DFT results

formula & space group & system & method & result & measured \\
\hline
LiCaYF$_6$ & P$\bar{3}$ & - & r²SCAN & mass density 4.05 g/cm^3; energy relative to the most stable decomposition products 24 meV per atom & - \\
PbO$_2$ (lead(IV) oxide) & P$\bar{6}$2c & - & GGA-PBE & mass density 8.80 g/cm^3; energy relative to the most stable decomposition products 144 meV per atom; cohesive energy 3.71 eV per atom & PbO2 (phase not stated): density 9375 kg/m³ (tetragonal); PbO2 (tetragonal, P42/mnm): cohesive energy 3.3235 eV per atom (0 K) \\
TaTeSe & P6$_3$mc & - & r²SCAN+D4 & mass density 8.49 g/cm^3; D(E$_F$) 0.428 per eV per atom & - \\
NaMnCrO4 & Pnma & - & r²SCAN+U & mass density 4.73 g/cm^3 & - \\
CaNi$_3$Al$_2$ & P6/mmm & - & r²SCAN & mass density 5.01 g/cm^3; energy relative to the most stable decomposition products 11 meV per atom; cohesive energy 4.35 eV per atom; D(E$_F$) 0.41 per eV per atom & - \\
Li$_2$CoGe & F$\bar{4}$3m & no spin & r²SCAN & mass density 5.11 g/cm^3; cohesive energy 3.07 eV per atom; D(E$_F$) 0.60 per eV per atom & - \\
Na$_2$LiBiO$_4$ & P2/c & - & r²SCAN & mass density 5.65 g/cm^3; energy relative to the most stable decomposition products 5 meV per atom; cohesive energy 3.74 eV per atom & - \\
Li$_4$Ca$_3$Si$_2$N$_6$ & P$\bar{1}$ & - & GGA-PBEsol & mass density 2.91 g/cm^3 & - \\